Calculated properties

TM run on ZrAuGe₂ (P4/nmm), Si_Ge center (next to 4 Ge and 4 Zr), 1 in every 16 substituted (remark: doubtful: it includes the strain energy of another functional's geometry) finished: substitution energy = 0.05 eV
rVV10 run on Ta2Mo2SSe7 (Pm), Bi substituting for Se (site 4 of 7), 1 in 14 finished: substitution energy = 1.95 eV